Simulation summary

r2SCAN+U predicts that NaYMnWO6 [P21] has a hole mass 3° off [10−1] of 8.8 m₀ and a b-axis hole effective mass of 9.6 m₀. When CsICl2 (orthorhombic) is measured, the density is 3.68 g/cm³. r2SCAN+rVV10 gives rhombohedral CsICl2 [R-3m, No. 166] an E_hull of 104 meV/atom, a crystal binding energy relative to isolated atoms of 2.50 eV atom⁻¹, a theoretical density of 2.68 g/cm^3 and a SOC-corrected formation energy of -1.285 eV atom⁻¹.